Simulation summary

HSE06@PBE predicts that 3C-carborundum [F-43m] (+4.5% biaxial strain in (001), no Poisson relaxation) has a theoretical lowest direct bandgap of 5.573 eV. Measurements on unstrained SiC (3C, F-43m) find a smallest direct gap of 6.0 eV (298 K).